Calculated properties

Ni5Au3 in I4/mmm, -3% biaxial strain in the (110) plane by EAM (force field) → cell volume per atom 13.0 Å3/atom
cubic Al1 C1 Mn3 in #221 by WC → cell volume per atom 10.7 Å3/atom